Calculated properties

Calculations on K2LaBiSe4 (P2/m) with r2SCAN (remark: doubtful) yield a hole mass (harmonic mean over directions) of 0.914 m_e. Calculations on Ca$_2$SnTe$_3$ (Immm, no. 71) with r2SCAN-L (remark: doubtful) yield a hole mass (harmonic mean over directions) of 0.335 m_e. Calculations on CsRbLi$_2$Cd$_2$Te$_4$ (C222, no. 21) with PBEsol yield a hole mass (harmonic mean over directions) of 0.395 m_e, a shear modulus (Hill average) of 11.66 GPa, a Young's modulus (Hill average) of 29.40 GPa, a highest zone-centre vibration of the computed cell of 296.9 cm⁻¹, an energy of mixing from CsLiCdTe2 and RbLiCdTe2 in the I-4m2 structure of 1.115 meV/atom and a Poisson's ratio (Hill average) of 0.260. Calculations on Cs$_2$Mg$_2$KTlTe$_4$ (Cm, no. 8) with r2SCAN (remark: doubtful) yield a hole mass (harmonic mean over directions) of 0.757 m_e. Calculations on Y$_3$GaCu$_4$O$_8$ (C2/m, no. 12) with r2SCAN (remark: doubtful) yield a hole mass (harmonic mean over directions) of 3.658 m_e. With r2SCAN+rVV10, we obtain for Sr3PbTe4 (P4/mmm) a hole mass (harmonic mean over directions) of 0.228 m_e. Calculations on Sn$_3$O$_4$ (P2$_1$/c, no. 14) with r2SCAN+rVV10 yield a hole mass (harmonic mean over directions) of 2.464 m_e. Calculations on ScNbO$_4$ (I4$_1$/a, no. 88) with r2SCAN yield a hole mass (harmonic mean over directions) of 1.848 m_e and a median energy of the optical transitions of 7.724 eV. With r2SCAN, we obtain for SrPtTeO$_6$ (P312, no. 149) a hole mass (harmonic mean over directions) of 3.195 m_e. Calculations on CaLa$_2$ZrO$_6$ (R$\bar{3}$, no. 148) with r2SCAN+D3(BJ)-ATM yield a hole mass (harmonic mean over directions) of 1.925 m_e. With r2SCAN, we obtain for CaSc$_2$O$_4$ (Cmcm, no. 63) (remark: doubtful) a hole mass (harmonic mean over directions) of 1.319 m_e. With PBEsol, we obtain for RbSnCl$_3$ (P2$_1$/m, no. 11) (remark: doubtful) a hole mass (harmonic mean over directions) of 0.929 m_e. Calculations on Al$_5$N$_3$As$_2$ (C2, no. 5) with r2SCAN yield a hole mass (harmonic mean over directions) of 1.393 m_e. Calculations on CsHg$_2$GaSe$_4$ (I222, no. 23) with r2SCAN yield a hole mass (harmonic mean over directions) of 1.522 m_e. Calculations on HgZn$_2$Te$_3$ (P3m1, no. 156) with r2SCAN yield a hole mass (harmonic mean over directions) of 0.155 m_e. Calculations on B$_5$P$_2$AsSb$_2$ (P1, no. 1) with HLE16 yield a hole mass (harmonic mean over directions) of 0.335 m_e. Calculations on KGeH$_3$ (P2$_1$/m, no. 11) with r2SCAN yield a hole mass (harmonic mean over directions) of 1.202 m_e. Calculations on B$_3$PAsSb (Cm, no. 8) with MS1 yield a hole mass (harmonic mean over directions) of 0.271 m_e. Calculations on CaLaAgTe$_3$ (P2$_1$/m, no. 11) with PBEsol+D3(BJ) yield a hole mass (harmonic mean over directions) of 0.360 m_e. Calculations on Sc$_3$InGaN$_5$ (Imm2, no. 44) with MS0 (remark: doubtful) yield a hole mass (harmonic mean over directions) of 0.520 m_e. With r2SCAN, we obtain for SrCaAg4Ge2S8 (P222) a hole mass (harmonic mean over directions) of 0.419 m_e, a median energy of the optical transitions of 5.763 eV and an energy of mixing from SrAg2GeS4 and CaAg2GeS4 in the I222 structure of 2.590 meV/atom. With r2SCAN, we obtain for CuCd$_2$GaTe$_4$ (I$\bar{4}$2m, no. 121) a hole mass (harmonic mean over directions) of 0.186 m_e. Calculations on SrMn$_2$F$_6$ (C2/m, no. 12) with r2SCAN+rVV10 (remark: not the ground state; doubtful) yield a hole mass (harmonic mean over directions) of 8.277 m_e. Calculations on MgAg$_2$SiSSe$_3$ (Cm, no. 8) with r2SCAN yield a hole mass (harmonic mean over directions) of 0.826 m_e. With r2SCAN, we obtain for RbCdInI$_6$ (P312, no. 149) a hole mass (harmonic mean over directions) of 1.228 m_e, a shear modulus (Hill average) of 4.57 GPa, a Young's modulus (Hill average) of 12.08 GPa, an elastic constant C11 of 25.12 GPa, an elastic constant C12 of 12.13 GPa and an elastic constant C13 of 8.11 GPa. With PBEsol, we obtain for Zn$_3$HgSe$_4$ (Cm, no. 8) a hole mass (harmonic mean over directions) of 0.150 m_e, a shear modulus (Hill average) of 23.09 GPa, a Young's modulus (Hill average) of 61.42 GPa, a highest zone-centre vibration of the computed cell of 217.0 cm⁻¹, an energy of mixing from ZnSe and HgSe in the P63mc structure of 18.83 meV/atom and a Poisson's ratio (Hill average) of 0.330. Calculations on a free-standing 2D crystal of BiSeI (P2$_1$/m, no. 11) (3 layers) with r2SCAN+D3(BJ) yield a hole mass (harmonic mean over directions) of 1.975 m_e. Calculations on Sr$_5$N$_2$Se$_2$ (C2/m, no. 12) with LDA yield a hole mass (harmonic mean over directions) of 1.190 m_e. Calculations on Sr$_2$ZnSeO$_6$ (Fm$\bar{3}$m, no. 225) with LAK (remark: doubtful) yield a hole mass (harmonic mean over directions) of 1.160 m_e. With r2SCAN, we obtain for In$_3$Bi$_3$TeSe$_5$ (Cm, no. 8) a hole mass (harmonic mean over directions) of 0.508 m_e, a shear modulus (Hill average) of 9.46 GPa, a Young's modulus (Hill average) of 24.97 GPa, a highest zone-centre vibration of the computed cell of 153.7 cm⁻¹, an energy of mixing from InBiTe2 and InBiSe2 in the R3m structure of 7.734 meV/atom and a Poisson's ratio (Hill average) of 0.320. Calculations on Sn5S6Se4 (C2/m) with r2SCAN+D3(BJ) (remark: doubtful) yield a hole mass (harmonic mean over directions) of 0.722 m_e. With rVV10, we obtain for a free-standing 2D crystal of AuI (C2/m, no. 12) (2 layers) (remark: doubtful) a hole mass (harmonic mean over directions) of 0.276 m_e.